Calculated properties

r2SCAN predicts that CsAgO (I4/mmm, no. 139) has a mean electron effective mass of 0.43 electron masses. MS2 predicts that Ga₃AlAs₄ (Pmm2, no. 25) (+1% biaxial strain in the (100) plane) has a mean electron effective mass of 0.07 electron masses. r2SCAN+D3(BJ)-ATM gives InAlMgO₄ (R3m, no. 160) (+3% shear strain between [11-20] and [0001]) a mean electron effective mass of 0.32 electron masses. PBEsol predicts that In₂GaAlN₄ (P3m1, no. 156) (+2.4% uniaxial strain along [0001]) (remark: doubtful: the gap is so narrow that the bands may be inverted) has a mean electron effective mass of 0.06 electron masses. AM05 predicts that Ge₃Si₁₃ (Cm, no. 8) (-1% uniaxial strain along [100]) (remark: doubtful) has a mean electron effective mass of 0.28 electron masses. SCAN predicts that KYHf₂O₆ (Amm2, no. 38) has a mean electron effective mass of 1.02 electron masses. As measured, PbSe (NaCl type, Fm-3m) has an electron mass of 0.3 m_e (300 K, density-of-states). LDA gives PbSe (Cmcm) (remark: doubtful) a mean electron effective mass of 0.10 electron masses. Measurements on unstrained BaTiO3 (P4mm) find an electron mass of 6.5 m_e. PBEsol gives cubic BaTiO3 (Pm-3m) (+2.4% biaxial strain in the (001) plane) a mean electron effective mass of 0.60 electron masses. PBEsol predicts that GaAl₂Sb₃ (Imm2, no. 44) (+1.5% uniaxial strain along [010]) has a mean electron effective mass of 0.16 electron masses. PBEsol predicts that TiSi₂N₄ (R3m, no. 160) has a mean electron effective mass of 0.77 electron masses. r2SCAN gives HfSi₂N₄ (Cc, no. 9) (-3.6% uniaxial strain along [100]) a mean electron effective mass of 0.55 electron masses. GLLB-SC gives cubic perovskite CaSnO3 (Pm-3m) a mean electron effective mass of 0.27 electron masses.